Calculated properties

Bi2TaO8As (space group I-4, #82) | r2SCAN | net magnetic moment μ: 0.00 μ_B/atom
cubic MgO2 | r²SCAN+rVV10 | V/N: 9.3 Å3/atom
Al6Au2Pt (space group I4/mmm, #139) | r2SCAN | second-highest principal plasma energy divided by the highest: 1
beta-RuTa | r2SCAN | decomposition energy (negative if stable): 99 meV per atom | total DOS at the Fermi energy: 1.00 per eV per atom